r2SCAN predicts that Al<sub>2</sub>In<sub>3</sub>P<sub>2</sub>N<sub>2</sub>As [Pm, #6] has a smallest first-neighbour distance of aluminum of 1.886 Å and a largest Al–ligand distance in the first coordination shell of 2.495 Å. r2SCAN gives Ti4CoAl3 [Cm] a smallest first-neighbour distance of aluminum of 2.542 Å and a largest Al–ligand distance in the first coordination shell of 3.262 Å. HSE06 gives Al<sub>2</sub>Cd<sub>2</sub>SiGeO<sub>8</sub>F<sub>2</sub> [C2, #5] a smallest first-neighbour distance of aluminum of 1.835 Å and a largest Al–ligand distance in the first coordination shell of 1.911 Å.